Computed values

Fe2IrPtNi4 in Pmm2 by optB88-vdW (remark: doubtful: it includes the strain energy of another functional's geometry) → formation energy -0.07 eV per atom